Computed values

Compound & Space group & Method & Net moment [μB/atom] \\
\hline
NaBaAlH6 & P2_1/c, No. 14 & r²SCAN & 0.00 \\
Ta4Ni2C & Fd-3m, No. 227 & r²SCAN & 0.00 \\